Li4Cu2SbAsS8 (space group P1)
functional: r2SCAN meta-GGA
formation energy per atom: -0.75 eV/atom

HfMoB2C (space group P-6m2)
functional: r2SCAN meta-GGA
density ρ: 10.16 g/cm^3
formation energy ΔE_cp relative to the most competing phases: 194 meV atom⁻¹
cohesive energy per atom: 6.95 eV/atom
DOS at the Fermi level: 0.45 per eV per atom

Cs2ZnGeSe4 (space group C2)
functional: r2SCAN meta-GGA
magnetic moment: 0.00 μ_B/atom

Sc(SH)S (space group R3m)
functional: HSE06 hybrid DFT
calculated direct gap E_g^dir: 3.74 eV

Mn3FeOs4 (space group P4/mmm)
functional: r2SCAN meta-GGA
formation energy per atom: -0.02 eV/atom

Zr5HgCdPbB8 (space group P3m1)
functional: r2SCAN meta-GGA
formation energy per atom: -0.80 eV/atom

chalcopyrite BeSnAs2
functional: r2SCAN+rVV10
magnetic moment: 0.00 μ_B/atom

Pb5Hf4ZrO15 (space group R3c)
functional: r2SCAN meta-GGA
volume: 14.3 A^3/atom

CsB3H (space group I4/mmm)
functional: DFT (PBEsol)
G: 21 GPa
modulus of elasticity: 52 GPa

Sn(SO4)2 (space group Pc), carriers: electrons
functional: HSE06 hybrid DFT
HSE06 conduction-band effective mass in the light-mass direction: 0.56 m_e
largest principal electron effective mass (HSE06): 0.64 m_e
assured DOS mass m_d* for electrons from HSE06: 0.58 m_e
N_v*K* (electrons, HSE06): 1
assured n-type complexity factor calculated with the HSE06 hybrid functional: 1
minimum vertical separation between the two lowest conduction bands near the CBM (HSE06): 1.94 eV

Pd2Cu8AgAu13 (space group P4mm), (001) surface, sites: 1
functional: RPA, on RPBE's structures
ΔE_O* (RPA): 2.37 eV

Cu5Al5GeO12 (space group Pm)
functional: r2SCAN+U+rVV10
G: 67 GPa
modulus of elasticity: 171 GPa

KSnPS4 (space group P21)
functional: the study of doping limits (r2SCAN, against HSE06's band edges)
depth of the n-type pinning level below the bottom of the conduction band: 1.49 eV

LuPtPb (space group F-43m)
functional: r2SCAN meta-GGA
density ρ: 13.21 g/cm^3
formation energy ΔE_cp relative to the most competing phases: -6 meV atom⁻¹
cohesive energy per atom: 5.21 eV/atom
DOS at the Fermi level: 0.79 per eV per atom

Sr2InRuO6 (space group P21/c)
functional: r2SCAN meta-GGA
oxygen evolution overpotential η: 0.69 V
free energy change from *OH to *O: 1.56 eV
ΔG_OH*: 0.26 eV
abs(ΔG_O* − ΔG_OH* − 1.6 eV): 0.04 eV

CaY2Sb3 (space group Immm)
functional: r2SCAN meta-GGA
magnetic moment: 0.00 μ_B/atom